{"formula": "V_O + 2 H near the amorphous SiO₂/amorphous InGaZnO₄ interface, model 2", "case": "depth in a-SiO₂ = 1.7 Å, relative to interface 1", "xc": "r2SCAN meta-GGA", "remark": "one site in one model; the passivant doesn't stay bonded at the defect; includes a wider rearrangement of the stack; an unsure charge correction; its depth differs with its charge; the same calculation in HSE06 missed its lab check", "defect level (+4/0) above EV of a-InGaZnO₄ [eV]": 1.50}
{"formula": "O vacancy with added H near the amorphous Al₂O₃/amorphous InGaZnO₄ interface", "case": "depth in a-InGaZnO₄ = 2.4 Å, relative to interface 1", "xc": "HSE06 hybrid DFT", "remark": "one site in one model; one charge is only metastable; the passivant doesn't stay bonded at the defect; a nearby site is lower; a lower state of another sort isn't counted; includes a wider rearrangement of the stack; its depth differs with its charge; this method missed its lab check", "defect level (+3/+2) above EV of a-InGaZnO₄ [eV]": 4.73}